DFT results

r²SCAN run on amorphous InGaZnO4 of low density (5.53 g/cm³), Zn atom (bonded to 4 O; 3.60 Å from the defect) at an O vacancy holding two H (charge +2; as one H on metal and a hydroxyl; the missing O was bonded to 2 In and 2 Zn; nearest metals In at 1.9 Å, In at 2.1 Å, Zn at 2.4 Å, Zn at 3.1 Å and Ga at 3.6 Å) (remark: not checked against measurements; a learned potential made the glass; without the cell's charged background, about 0.2 eV higher per unit of positive charge; with the core hole its sign may differ) finished: initial-state Zn 1s binding-energy shift (relative to its element's mean in the defect-free film) = 0.58 eV, initial-state Zn 1s binding-energy shift (relative to the same atom without the defect) = 0.22 eV
RPBE run on Ru in P63/mmc, in shear on (11-22) along [11-2-3], other stresses relaxed finished: true shear stress (at 1.4% shear strain) = 2.74 GPa, true shear stress (at 3.5% shear strain) = 6.77 GPa, true shear stress (at 7% shear strain) = 12.9 GPa, true shear stress (at 10.5% shear strain) = 17.7 GPa, true shear stress (at 14% shear strain) = 20.7 GPa, true shear stress (at 17.5% shear strain) = 21.3 GPa
transition-state theory on ωB97M-V//r²SCAN+rVV10 run on a-SiO2 with an OH site density of 4.1 sites/nm², SiH4 adsorbed, surface cell area 1.45 nm², p = 10 Pa (remark: not checked against measurements; one patch of a glass that a learned potential made; the slab has a lower form) finished: log10 of the equilibrium fractional coverage by the intact molecule, ignoring reactions (250 °C) = -7.1